According to GGA-PBEsol, the neutral Hf_Zr defect in HfZrRuRh in F-43m (supercell of 32 atoms) has a DOS near E_F (about ±0.4 eV) of 0.753 states/eV per atom.
At the r²SCAN+D3(BJ) level, SrCu7O12 in Im-3 shows a DOS near E_F (about ±0.4 eV) of 0.412 states/eV per atom.
According to TM, the Pd_Al defect (next to 8 Al and 4 Ti) in TiAl2 in I41/amd (x_Pd = 12.5%) has a DOS near E_F (about ±0.4 eV) of 0.546 states/eV per atom.
At the LDA level, the neutral Vac_In defect in Mg2Rh3In in Cmmm (supercell of 54 atoms) shows a DOS near E_F (about ±0.4 eV) of 0.664 states/eV per atom.
According to optPBE-vdW, the neutral As_S defect (site 2 of 2) in Y8As3PS4 in R-3m (supercell of 32 atoms) has a DOS near E_F (about ±0.4 eV) of 0.311 states/eV per atom.
At the r²SCAN+D3(BJ) level, the neutral Vac_S defect (next to 2 Mo and 1 Nb) in NbMoS2Se2 in Pmm2 (supercell of 24 atoms) shows a DOS near E_F (about ±0.4 eV) of 0.446 states/eV per atom.
According to r²SCAN, the Co_Ni defect (12-fold site) in TiNi12 in I4/mmm (1/24 substitution) has a DOS near E_F (about ±0.4 eV) of 1.246 states/eV per atom, a spin polarisation near the Fermi level of -62.33 %, a net magnetic moment of the simulation cell (spin only) of 13.35 μ_B and a highest spin magnetic moment among all atomic sites of 1.936 μ_B.
At the HSE03 level, the Ta_Ir defect in L10 NbIr (1/16 substitution) shows a DOS near E_F (about ±0.4 eV) of 0.575 states/eV per atom.
At the HSE level, VZrCN in R-3m shows a DOS near E_F (about ±0.4 eV) of 0.343 states/eV per atom.
At the GGA-PBEsol level, V4Ru3Co in P4/mmm shows a DOS near E_F (about ±0.4 eV) of 1.421 states/eV per atom, a spin polarisation near the Fermi level of -4.24 % and a highest spin magnetic moment among all atomic sites of 0.949 μ_B.
At the HSEsol level, the neutral Au_Si defect (3-fold site) in Y2Au2Si3 in P21/m (supercell of 28 atoms) shows a DOS near E_F (about ±0.4 eV) of 0.224 states/eV per atom.
At the GGA-PBEsol level, La3Cu2Al3 in P21/m shows a DOS near E_F (about ±0.4 eV) of 0.761 states/eV per atom.